Crystal, Symmetry, System, Functional, Remark, Peak τ-scaled power factor σS²/τ at 300 K [×10¹⁰ W/(m K² s)], Peak τ-scaled power factor σS²/τ at 600 K [×10¹⁰ W/(m K² s)], Peak τ-scaled power factor σS²/τ at 900 K [×10¹⁰ W/(m K² s)]
LaAgOTe, P4/nmm, mobile electrons, r2SCAN with spin–orbit coupling, -, 23, 55, 70
2H-MoSe2, P63/mmc, holes, r2SCAN with spin–orbit coupling, "The undoped crystal's own electrons and holes change the coefficient by 10 μV/K or more up to 10¹⁸ per cm³ at 900 K, and the second set's often at heavier doping and lower temperature too. Those values hang on the gap, and on giving electrons and holes the same relaxation time. r2SCAN usually makes a gap too narrow. HSE06 gives these bands a gap of 1.37 eV", 5.5, 19, 37